First-principles data

bare Mo(110) surface, Mo(CO)6 adsorbed on a full inhibitor layer of butyl(dimethylamino)dimethylsilane (bound by SiMe2(nBu)(NMe2) → SiC8H20N* + ½ H2; 2.0 per nm²), 1.54 nm² of surface per supercell | rev-vdW-DF2//r2SCAN+rVV10 (remark: not checked against measurements) | energy change on adsorption of the intact molecule (negative if bound): -0.41 eV
gaseous CoCl2(NH2), name: amidodichlorocobalt | ωB97M-V//ωB97X-D3(BJ) (remark: the triplet is spin-contaminated, so the true gap may differ much) | ΔE_elec(triplet − quintet): 0.24 eV